SiO2 molecular sieve with the ATO structure at 4 bar and 370 K, single-component Xe
functional: VASP (PBE-TS)
barrier through the crystal: 0.697 RT
log10 of the Henry constant in mmol/(g bar): 1.22